Computed values

r2SCAN+rVV10 run on AlN(0001) with 75% of the surface Al atoms bearing NH2 and 25% bearing NH3, reaction N-H* + Ru(acac)2(CO)2 → N-Ru(acac)(CO)2* + Hacac (Ru(acac)2(CO)2 = bis(acetylacetonato)dicarbonylruthenium), slab cell with a surface area of 1.00 nm² (remark: not checked against measurements; the polar slab has an unscreened field) finished: reaction energy with the products still adsorbed, referenced to the separated reactants = 0.44 eV, energy of the separated products relative to the separated reactants = 1.03 eV, reaction energy including product desorption, relative to the separated reactants, with the surface annealed = -0.22 eV, by-product desorption energy = 0.59 eV
RPBE//rev-vdW-DF2 run on surface reaction MoI4(ads) + SiCl3(ads) → MoI3(ads) + SiCl3I(ads) on Si-terminated tetragonal MoSi2(112) (remark: this method puts whole depositions too far uphill) finished: reaction energy for separately adsorbed reactants and products = -0.59 eV
rev-vdW-DF2 run on reaction AlH2(Cp)* → AlH2* + (Cp)* on Al-terminated Al3Ti(110) (remark: this method puts whole depositions too far uphill) finished: reaction energy for separately adsorbed reactants and products = 0.50 eV
rev-vdW-DF2 run on reaction Mo((CH3)3CNH)N* + H* → MoN* + (CH3)3CNH2* on Mo/N-terminated β-Mo2N(001) (remark: this method puts whole depositions too far uphill) finished: reaction energy for separately adsorbed reactants and products = 0.85 eV